Computed values

crystal & space group & case & method & C*_ab & planar-surface α_s [%] & luminous transmittance T_lum at a film thickness of 10 nm [%] & width of the spectral range with hyperbolic behavior [eV] \\
\hline
YTe5 & P4/nmm, no. 129 & wavelength: 633, thickness: 10 & GGA-PBE & 10 & 34 & 60 & 1.71 \\